When tetragonal calcium zinc oxide CaZn2O3 in I4/mmm, #139 is calculated with PBEsol, the electron effective mass m* is 0.21 m_0.
We ran PBEsol on trigonal ZrGeC2 in P3m1, #156 and found that its electron effective mass m* is 0.52 m_0.
When beta-cristobalite SiO2 in I-42d, #122 (under uniaxial strain of +2% in the [001] direction, other dimensions fixed) is calculated with TASK, the electron effective mass m* is 0.57 m_0. In the lab, SiO2 (amorphous) shows an electron mass of 0.5 m_e (film, tunnelling effective mass, thermally grown thin oxide, Fowler-Nordheim tunnelling).
We ran SCAN on tetragonal Ba2SeO in P4/mmm, #123 and found that its electron effective mass m* is 0.39 m_0.
When 3C-SiC (ε_biax = +1% in the (001) plane, all other strains zero) is calculated with GFN1-xTB (tight binding) (remark: doubtful: the result may have an error that comes from the set-up or the analysis), the electron effective mass m* is 0.44 m_0. When unstrained SiC (zincblende, F-43m) is measured, the electron mass is 0.31 m_e.
We ran MS2 on half-Heusler TiNiSn in F-43m (at 5 GPa) and found that its electron effective mass m* is 0.68 m_0. Experiment gives TiNiSn (half-Heusler, F-43m) an electron mass of 1.9 m_e (polycrystal, 1.3e+19 carriers per cm³, 298 K, density-of-states, derived from Seebeck coefficient and carrier density, minor Ti6Sn5 and Sn phases, Seebeck and Hall).
When wurtzite ZnTe in P63mc, #186 (external pressure of 6 GPa) is calculated with PBEsol, the electron effective mass m* is 0.19 m_0. Experiment gives ZnTe (cubic (Td), F-43m) at ambient pressure an electron mass of 0.12 m_e (single crystal).
When cubic intermetallic CsAu in Pm-3m, #221 (-2.4% biaxial strain parallel to (110)) is calculated with RPBE+D3 (remark: doubtful), the electron effective mass m* is 0.30 m_0.
We ran PBEsol on griceite (LiF) (ε_biax = +1% in the (111) plane, all other strains zero) (remark: doubtful) and found that its electron effective mass m* is 0.78 m_0.
We ran WC on cubic copper oxide Cu2O in Pn-3m, #224 (-0.5% biaxial strain parallel to (001)) and found that its electron effective mass m* is 0.94 m_0. In the lab, unstrained Cu2O (cuprite, Pn-3m) shows an electron mass of 0.99 m_e (polaron mass, before polaron correction).
We ran PBEsol on monoclinic ordered Ba0.5Sr1.5NBr in Pm, #6 (remark: doubtful) and found that its electron effective mass m* is 0.57 m_0.
We ran PBEsol on rock-salt KBr in Fm-3m, #225 and found that its electron effective mass m* is 0.37 m_0. In experiments on it, the electron mass is 0.71 m_e (rock salt, polaron mass).
When tetragonal yttrium tantalum oxide YTaO4 in I-4m2, #119 is calculated with PBEsol (remark: doubtful), the electron effective mass m* is 0.48 m_0.
We ran PBEsol on rhombohedral ZnSiN2 in R-3m, #166 (-1.6% biaxial strain parallel to (0001)) and found that its electron effective mass m* is 0.44 m_0.
When delafossite AgInO2 is calculated with LDA (remark: doubtful: the gap is so narrow that the bands may be inverted), the electron effective mass m* is 0.31 m_0.
When CaAgTeF in P4/nmm is calculated with PBEsol, the electron effective mass m* is 0.21 m_0.
When Na3As-type Na3Sb is calculated with WC, the electron effective mass m* is 0.07 m_0.
When half-Heusler ZrCoSb (fixed ZrCoBi cell) is calculated with LDA, the electron effective mass m* is 1.73 m_0.
We ran LDA (VWN) on BaAlGeH in P3m1 (+2% biaxial strain in the (0001) plane) and found that its electron effective mass m* is 0.24 m_0.
When Al3P2Sb in I-4m2 (+1.6% biaxial strain in the (001) plane, other dimensions held) is calculated with GLLB-SC, the electron effective mass m* is 0.37 m_0.
When rhombohedral HfSiC2 in R3m, #160 (+1.2% biaxial strain parallel to (0001)) is calculated with SCAN (remark: doubtful), the electron effective mass m* is 0.53 m_0.
We ran PBE on Ca4S3O in Pm-3m and found that its electron effective mass m* is 0.43 m_0.
When rock-salt CsCl in Fm-3m is calculated with PBEsol, the electron effective mass m* is 0.40 m_0.
When zinc-blende GaP in F-43m, #216 is calculated with PBEsol, the electron effective mass m* is 0.32 m_0. Experimentally, it has an electron mass of 0.25 m_e (n-type, cyclotron mass, B along [100], pulsed-field cyclotron resonance).
We ran LDA on tetragonal ordered Sc0.5Al0.5N in P-4m2, #115 and found that its electron effective mass m* is 0.60 m_0.
We ran rSCAN on tetragonal yttrium gallium nitride YGaN2 in P-4m2, #115 and found that its electron effective mass m* is 0.23 m_0.
When tetragonal ordered AlAs0.5Sb0.5 in P-4m2, #115 is calculated with RPBE, the electron effective mass m* is 0.15 m_0.
When trigonal ordered Mg0.5Zn0.5Se in P3m1, #156 (-1% biaxial strain parallel to (0001)) is calculated with MS2, the electron effective mass m* is 0.16 m_0.
We ran PBEsol on cubic BaCl2 in Fm-3m (at 4 GPa) and found that its electron effective mass m* is 0.83 m_0.
We ran LDA on cubic ordered Na1.25Li0.75Te in P-43m, #215 and found that its electron effective mass m* is 0.22 m_0.
We ran WC on rhombohedral KO3Br in R3m, #160 and found that its electron effective mass m* is 0.67 m_0.
We ran PBE on perovskite KMgF3 in Pm-3m, #221 and found that its electron effective mass m* is 0.52 m_0.